In-Ga-Zn oxide (amorphous, 1:1:2 metal atomic ratio), O atom (neighbours Zn at 1.92 Å (which has 4 O), Zn at 1.96 Å (3 O), Zn at 1.98 Å (3 O), In at 2.20 Å (5 O); 2.82 Å from the defect) at an O vacancy holding two H (charge 0; as two H on metals; the missing O was bonded to 1 Ga and 2 Zn; nearest metals Ga at 1.9 Å, Zn at 1.9 Å, Zn at 2.1 Å, Zn at 3.1 Å and Ga at 3.3 Å) / r²SCAN ΔSCF (remark: not checked against measurements; a learned potential made the glass) / EB(O 1s) − ⟨EB(O 1s, defect-free film)⟩: 0.16 eV
gaseous silanol (SiH3(OH)), O atom (bonded to H and Si), isolated molecule / CCSD(T) with a fixed core hole on r²SCAN+rVV10 geometries / XPS chemical shift of O 1s vs. O bonded to 2 H in H2O(g): -0.87 eV
β-gallium oxide, nearest-neighbor Be_Ga–Sn_Ga pair, charge 0, on the Ga site with 4 O at 1.84 to 1.87 Å and the Ga site with 6 O at 1.94 to 2.08 Å, atom: O with 1 Be at 1.91 Å, 1 Sn at 2.04 Å and 2 Ga at 2.09 to 2.10 Å, 1.9 Å from the defect / PBEsol ΔSCF on r²SCAN geometries (remark: such values missed their lab check) / O 1s core-level shift relative to the same site in the perfect crystal: -0.38 eV / ΔEB(O 1s) relative to the perfect-crystal O site average: -0.27 eV
amorphous InGaZnO4 with an amorphous HfO2 overlayer, O atom (bonded to 3 Ga at 1.88 to 2.00 Å; 2.9 Å from the defect's centre; 4.8 Å into the amorphous InGaZnO4 from the other interface) at an O vacancy (charge 0; 6.5 Å into the amorphous InGaZnO4 from the interface) in a stack / r²SCAN ΔSCF on HSE06 geometries (remark: atoms' shifts narrowly missed their lab check; one small model of the interface) / O 1s CLS vs. mean BE inside defect-free a-InGaZnO4: 0.70 eV
quartz (silica) [#154], nearest-neighbor Al_Si–S_O pair, charge +3, atom: O with 1 Si at 1.77 Å, 1 S at 1.78 Å and 1 Al at 1.85 Å, 1.5 Å from the defect / HSE06 ΔSCF on r²SCAN geometries (remark: such values missed their lab check) / binding-energy shift of the O 1s photoemission peak from its position in the defect-free material: 4.26 eV
chlorinated rutile TiO2(110), with 2.6 terminal Cl and 2.6 bridging Cl per nm², O atom (bonded to H and C, and to Ti of the surface; donating an H bond to Cl) of intact adsorbed MeOH, coverage 0.87 per nm² / r²SCAN ΔSCF on r²SCAN+rVV10 geometries (remark: not checked against measurements) / O 1s CLS (ref. O bonded to H and C in MeOH gas): 0.26 eV / initial-state part of the O 1s shift (relative to O bonded to H and C in gaseous MeOH): 2.79 eV / final-state (screening) part of the O 1s shift (relative to O bonded to H and C in gaseous MeOH): -2.53 eV
rhombohedral lanthanum aluminate [#167], nearest-neighbor Si_Al–H_i pair, charge 0, atom: O with 1 Si at 1.72 Å and 4 La at 2.33 to 3.14 Å, 1.7 Å from the defect / r²SCAN ΔSCF (remark: such values missed their lab check) / binding-energy shift of the O 1s photoemission peak from its position in the defect-free material: -0.39 eV / O 1s initial-state CLS vs. defect-free bulk: -0.28 eV / final-state term of the O 1s CLS (referenced to the defect-free bulk): -0.11 eV
a-InGaO (In:Ga = 2:1), O atom (neighbours In at 2.05 Å (which has 5 O), In at 2.13 Å (6 O), In at 2.17 Å (6 O)), defect-free, quenched sample 6 / HSE06 ΔSCF on r²SCAN geometries (remark: not checked against measurements; a learned potential made the glass) / EB(O 1s) − ⟨EB(O 1s, defect-free film)⟩: -0.24 eV
monoclinic hafnium oxide [#14], nearest-neighbor La_Hf–S_O pair, charge -1, on the O site with 3 Hf at 2.04 to 2.14 Å, atom: O with 2 Hf at 1.97 to 2.09 Å and 1 La at 2.25 Å, 2.2 Å from the defect / HSE06 ΔSCF on r²SCAN geometries (remark: such values missed their lab check) / O 1s core-level shift relative to the same site in the perfect crystal: -0.56 eV / ΔEB(O 1s) relative to the perfect-crystal O site average: -0.81 eV
a-GaZnO (Ga:Zn = 5:1), O atom (neighbours Ga at 1.82 Å (which has 4 O), Ga at 1.86 Å (4 O), Zn at 2.03 Å (4 O)), defect-free, quenched sample 8 / LAK ΔSCF on r²SCAN geometries (remark: not checked against measurements; a learned potential made the glass) / EB(O 1s) − ⟨EB(O 1s, defect-free film)⟩: 0.12 eV
Ru(0001), with a quarter layer of O in hcp hollows (2×2), O atom (in C12H9Co2O6; bonded to C; O-C 1.14 Å; one of 2 alike) of reacted dicobalt hexacarbonyl tert-butylacetylene (split into C12H9Co2O6 (on O and Ru) and H (on Ru)), coverage 0.57 per nm² / r²SCAN ΔSCF on r²SCAN+rVV10 geometries (remark: not checked against measurements; other products may be lower) / ΔEB(O 1s) + Φ(adsorbate-free surface), relative to gaseous Co2(CO)6(HC≡CtBu), O bonded to C: -1.77 eV / initial-state part of the O 1s shift (relative to O bonded to C in gaseous CCTBA, after adding the adsorbate-free surface's work function): 0.25 eV / final-state (screening) part of the O 1s shift (relative to O bonded to C in gaseous CCTBA, after adding the adsorbate-free surface's work function): -2.02 eV
hydroxylated bixbyite In2O3(111) surface with 3.4 bridging OH groups per nm², O atom (in HOZn; bonded to H and Zn; accepting an H bond from O) of the adsorbed product of the step O-ZnEt* + H2O → O-Zn(OH)* + C2H6 (earlier: ZnEt2 binds at O-H and loses Et as C2H6), coverage 0.56 per nm² / r²SCAN ΔSCF on r²SCAN+rVV10 geometries (remark: not checked against measurements; the product may have lower forms) / XPS chemical shift of O 1s vs. O bonded to 2 H in H2O(g): -3.73 eV / initial-state contribution to the oxygen 1s chemical shift from oxygen with 2 bonded hydrogen neighbours in H2O vapour: -0.85 eV / final-state relaxation contribution to the O 1s chemical shift from oxygen bonded to 2 hydrogen atoms in the free H2O molecule: -2.88 eV